Computed values

crystal, system, method, remark, segregation energy from a substitutional site in bulk Mo (negative if bound) (most stable site) [eV]
Y at the Σ17 (530)[001] STGB in bcc Mo, areal solute density 1/0.87 nm⁻², GGA-PBEsol, the same calculation in r2SCAN missed its lab check, -1.26